DFT results

crystal & space group & system & functional & remark & (−1/−2) thermodynamic transition level above the valence band edge [eV] & (−1/−2) thermodynamic transition level below the conduction band edge [eV] \\
\hline
SrSi7P10 & P1 & Sr vacancy & r²SCAN with HSE06 band edges & further charges may be stable & 0.75 & 0.61 \\